compound & system & method & remark & core-level C 1s binding-energy shift (relative to C bonded to 3 H and C in gaseous SiHMe(OEt)2) [eV] \\
\hline
(101) face of alpha-cristobalite SiO₂ carrying 4.9 hydroxyls per square nanometre as single silanols & C atom (in a molecule with no bond to the surface; bonded to 3 H and C; one of 2 alike) of intact adsorbed SiHMe(OEt)2, adsorbed at a surface density of 0.61 × 10¹⁴ per cm² & PBEsol ΔSCF on r2SCAN+rVV10 geometries & not checked against measurements & -0.13 \\